DFT results

r2SCAN + T-matrix and Boltzmann transport gives substitutional Cd on the Ga site in monoclinic gallium oxide (octahedrally coordinated Ga site, q = -1, without phonon-carrier scattering, orientation-averaged) (remark: this method missed its lab check on dopants that give free carriers; the defect's scattering is probably a little low) a lattice heat conductivity for 1 × 10¹⁷ defects per cubic centimetre at 300 K of 18.7 W m⁻¹ K⁻¹, a κL at 300 K with 1 × 10¹⁸ defects/cm³ of 18.7 W m⁻¹ K⁻¹, a lattice heat conductivity for 1 × 10¹⁹ defects per cubic centimeter at 300 K of 18.2 W m⁻¹ K⁻¹, a lattice thermal conductivity at 300 K for a defect concentration of 1 × 10²⁰ cm⁻³ of 15.2 W m⁻¹ K⁻¹ and a lattice thermal conductivity κL (300 K, 1e21 defects/cm³) of 8.98 W m⁻¹ K⁻¹.
PBEsol (partly with r2SCAN force constants) + T-matrix and Boltzmann transport gives substitutional B on the O site in c-indium oxide (charge state +5, off-site B (interstitial–vacancy-like), free-carrier scattering neglected, defect concentration 1×10²⁰ cm⁻³) (remark: the same calculation in r2SCAN missed its lab check on dopants that give free carriers; the defect's scattering is probably a little low) a lattice thermal conductivity κL at 300 K for a boundary mean free path of 20 nm of 2.69 W m⁻¹ K⁻¹, a lattice thermal conductivity κL at 300 K for a boundary mean free path of 100 nm of 3.89 W m⁻¹ K⁻¹ and a lattice thermal conductivity κL at 300 K for a boundary mean free path of 1000 nm of 6.15 W m⁻¹ K⁻¹.
PBEsol (partly with r2SCAN force constants) + T-matrix and Boltzmann transport predicts that substitutional Rh on the Si site in β-silicon nitride (space group P6_3/m, No. 176) (defects of charge +1, no scattering by free electrons or holes, mean over crystal directions) (remark: the same calculation in r2SCAN missed its lab check on dopants that give free carriers; the defect's scattering is probably a little low; may not be converged in the phonon mesh; rough, as it's largely extrapolated to long waves; this method makes the pure crystal's conductivity far too high) has a lattice thermal conductivity κL (300 K, 1e21 defects/cm³) of 17.2 W m⁻¹ K⁻¹.
PBEsol (partly with r2SCAN force constants) + T-matrix and Boltzmann transport predicts that substitutional vanadium on the In site in indium gallium zinc oxide (ZnInGaO4) (space group R3m, No. 160) (ordered structure, charge state +1, 1 unpaired electron, free-carrier scattering neglected, defect concentration 1 × 10²⁰ cm⁻³) (remark: the same calculation in r2SCAN missed its lab check on dopants that give free carriers; the defect's scattering is probably a little low; leaves out scattering by the defect's spin or reorientation; the change in the bonds probably reaches beyond the atoms calculated; the real, disordered material conducts heat much less well; sensitive to a small gap between the defect's levels) has a lattice thermal conductivity perpendicular to the c axis at 300 K of 21.0 W m⁻¹ K⁻¹ and a κph(300 K) along c of 14.7 W m⁻¹ K⁻¹.
PBEsol (partly with r2SCAN force constants) + T-matrix and Boltzmann transport gives V on Al's site in α-Al2O3 (space group R-3c) (neutral, 2 unpaired electrons, 1e20 defects/cm³, averaged over directions) (remark: the same calculation in r2SCAN missed its lab check; leaves out scattering by the defect's spin or reorientation; sensitive to a small gap between the defect's levels) a lattice thermal conductivity κL at 300 K for a boundary mean free path of 20 nm of 11.7 W m⁻¹ K⁻¹, a lattice thermal conductivity κL at 300 K for a boundary mean free path of 100 nm of 19.1 W m⁻¹ K⁻¹ and a lattice thermal conductivity κL at 300 K for a boundary mean free path of 1000 nm of 28.0 W m⁻¹ K⁻¹.
PBEsol (partly with r2SCAN force constants) + T-matrix and Boltzmann transport gives substitutional Ga on the Sn site in rutile tin dioxide (space group P4_2/mnm, No. 136) (q = +1, defect density 1×10²⁰ cm⁻³, without phonon-carrier scattering, orientational average) (remark: the same calculation in r2SCAN missed its lab check on dopants that give free carriers) a LTC at 300 K with the defect modelled solely by its mass difference ΔM of 36.0 W m⁻¹ K⁻¹.
PBEsol (partly with r2SCAN force constants) + T-matrix and Boltzmann transport gives an interstitial Fe atom in wurtzite aluminum nitride (defect charge +3, spin moment 1 μB, 1×10²⁰ defects per cm³, phonon-electron scattering not included) (remark: the same calculation in r2SCAN missed its lab check on dopants that give free carriers; the defect's scattering is probably a little low; leaves out scattering by the defect's spin or reorientation) a lattice thermal conductivity perpendicular to the c axis at 300 K of 140 W m⁻¹ K⁻¹ and a κph(300 K) along c of 128 W m⁻¹ K⁻¹.
PBEsol (partly with r2SCAN force constants) + T-matrix and Boltzmann transport gives substitutional Mn on the Zn site in wurtzite zinc oxide (space group P6_3mc, No. 186) (1 × 10^20 defects per cm^3, each with charge +1 and 4 unpaired electrons, no scattering by free carriers, mean over crystal directions) (remark: the same calculation in r2SCAN missed its lab check on dopants that give free carriers; the defect's scattering is probably a little low; leaves out scattering by the defect's spin or reorientation; from a small supercell, whose images affect the defect strongly; sensitive to a small gap between the defect's levels) a lattice thermal conductivity κL at 300 K for a boundary mean free path of 20 nm of 9.15 W m⁻¹ K⁻¹, a lattice thermal conductivity κL at 300 K for a boundary mean free path of 100 nm of 16.6 W m⁻¹ K⁻¹ and a lattice thermal conductivity κL at 300 K for a boundary mean free path of 1000 nm of 25.8 W m⁻¹ K⁻¹.
r2SCAN + T-matrix and Boltzmann transport gives I on a lattice site in diamond cubic silicon (space group Fd-3m, No. 227) (q = +2, 1 unpaired spin, without phonon-carrier scattering) (remark: this method missed its lab check on dopants that give free carriers; leaves out scattering by the defect's spin or reorientation; rough, as it's largely extrapolated to long waves) a lattice thermal conductivity κL (300 K, 1e21 defects/cm³) of 17.0 W m⁻¹ K⁻¹.
r2SCAN + T-matrix and Boltzmann transport predicts that substitutional Co on the Al site in cubic aluminum antimonide (charge state -1, 3 unpaired electrons, free-carrier scattering neglected, defect concentration 1 × 10²⁰ cm⁻³) (remark: this method missed its lab check on dopants that give free carriers; the defect's scattering is probably a little low; leaves out scattering by the defect's spin or reorientation) has a lattice thermal conductivity at 300 K with defect scattering from force-constant changes only of 49.4 W m⁻¹ K⁻¹.
HSE06 (partly with r2SCAN force constants) + T-matrix and Boltzmann transport predicts that substitutional Ta on the C site in 4H-silicon carbide (4H structure, Ta displaced from the quasi-cubic C site on relaxation, defect charge +2, 1 unpaired spin, no electron-phonon scattering, defect density 1e20 cm^-3, orientationally averaged) (remark: the same calculation in r2SCAN missed its lab check on dopants that give free carriers; leaves out scattering by the defect's spin or reorientation; from a small supercell, whose images affect the defect strongly) has a LTC at 300 K with the defect modelled solely by its mass difference ΔM of 139 W m⁻¹ K⁻¹.
HSE06 (partly with r2SCAN force constants) + T-matrix and Boltzmann transport predicts that zinc vacancies in sphalerite zinc telluride (N_defect = 1e20 cm^-3, charge state -2, free-carrier scattering omitted) (remark: the same calculation in r2SCAN missed its lab check on dopants that give free carriers; the defect's scattering is probably a little low; a lower structure may have been missed; this charge state may not be the stable one) has a lattice thermal conductivity κL at 300 K for a boundary mean free path of 20 nm of 2.17 W m⁻¹ K⁻¹, a lattice thermal conductivity κL at 300 K for a boundary mean free path of 100 nm of 3.84 W m⁻¹ K⁻¹ and a lattice thermal conductivity κL at 300 K for a boundary mean free path of 1000 nm of 6.65 W m⁻¹ K⁻¹.
PBEsol (partly with r2SCAN force constants) + T-matrix and Boltzmann transport predicts that substitutional Fe on the Zr site in monoclinic zirconia (space group P2_1/c, No. 14) (q = -1, S = 5/2, without phonon–carrier scattering, orientational average) (remark: the same calculation in r2SCAN missed its lab check on dopants that give free carriers; the defect's scattering is probably a little low; leaves out scattering by the defect's spin or reorientation; the host's anharmonic force constants fit less well than usual) has a lattice heat conductivity for 1 × 10¹⁷ defects per cubic centimetre at 300 K of 10.7 W m⁻¹ K⁻¹, a κL at 300 K with 1 × 10¹⁸ defects/cm³ of 10.7 W m⁻¹ K⁻¹, a lattice heat conductivity for 1 × 10¹⁹ defects per cubic centimeter at 300 K of 10.5 W m⁻¹ K⁻¹, a lattice thermal conductivity at 300 K for a defect concentration of 1 × 10²⁰ cm⁻³ of 9.26 W m⁻¹ K⁻¹ and a lattice thermal conductivity κL (300 K, 1e21 defects/cm³) of 5.62 W m⁻¹ K⁻¹.
HSE06 (partly with r2SCAN force constants) + T-matrix and Boltzmann transport gives an interstitial Na atom in magnesium oxide (MgO) (space group Fm-3m, No. 225) (N_defect = 1e20 cm^-3, charge state +1, free-carrier scattering omitted) (remark: the same calculation in r2SCAN missed its lab check on dopants that give free carriers; the defect's scattering is probably a little low; may not be converged in the phonon mesh) a lattice thermal conductivity κL at 300 K for a boundary mean free path of 20 nm of 14.6 W m⁻¹ K⁻¹, a lattice thermal conductivity κL at 300 K for a boundary mean free path of 100 nm of 21.4 W m⁻¹ K⁻¹ and a lattice thermal conductivity κL at 300 K for a boundary mean free path of 1000 nm of 27.4 W m⁻¹ K⁻¹.
PBEsol (partly with r2SCAN force constants) + T-matrix and Boltzmann transport gives Co on Hf's site in monoclinic HfO2 (space group P21/c) (charge -2, 3 unpaired electrons, no free-carrier scattering, 1e20 defects/cm³, averaged over directions) (remark: the same calculation in r2SCAN missed its lab check on dopants that give free carriers; leaves out scattering by the defect's spin or reorientation; the host's anharmonic force constants fit less well than usual) a LTC at 300 K with the defect modelled solely by its mass difference ΔM of 12.5 W m⁻¹ K⁻¹.
r2SCAN + T-matrix and Boltzmann transport predicts that substitutional La on the B site in c-boron nitride (N_defect = 1e20 cm^-3, charge state +2, free-carrier scattering omitted) (remark: this method missed its lab check on dopants that give free carriers) has a LTC at 300 K with the defect modelled solely by its mass difference ΔM of 324 W m⁻¹ K⁻¹.
r2SCAN + T-matrix and Boltzmann transport gives substitutional Ni on the In site in zinc-blende indium phosphide (charge state -1, 2 unpaired electrons, free-carrier scattering neglected) (remark: this method missed its lab check on dopants that give free carriers; the defect's scattering is probably a little low; leaves out scattering by the defect's spin or reorientation) a lattice heat conductivity for 1 × 10¹⁷ defects per cubic centimetre at 300 K of 63.5 W m⁻¹ K⁻¹, a κL at 300 K with 1 × 10¹⁸ defects/cm³ of 58.3 W m⁻¹ K⁻¹, a lattice heat conductivity for 1 × 10¹⁹ defects per cubic centimeter at 300 K of 39.7 W m⁻¹ K⁻¹ and a lattice thermal conductivity at 300 K for a defect concentration of 1 × 10²⁰ cm⁻³ of 17.5 W m⁻¹ K⁻¹.
HSE06 (partly with r2SCAN force constants) + T-matrix and Boltzmann transport gives La on a lattice site in diamond (carbon) (neutral charge state with 1 unpaired electron) (remark: the same calculation in r2SCAN missed its lab check; leaves out scattering by the defect's spin or reorientation; rough, as it's largely extrapolated to long waves; rough, as its electronic state depends on the k-points; the force constants are rough) a lattice thermal conductivity κL (300 K, 1e21 defects/cm³) of 90.0 W m⁻¹ K⁻¹.
HSE06 (partly with r2SCAN force constants) + T-matrix and Boltzmann transport predicts that substitutional C on the Se site in zinc-blende ZnSe (N_defect = 1e20 cm^-3, charge state -2, free-carrier scattering omitted) (remark: the same calculation in r2SCAN missed its lab check on dopants that give free carriers) has a LTC at 300 K with the defect modelled solely by its mass difference ΔM of 15.9 W m⁻¹ K⁻¹.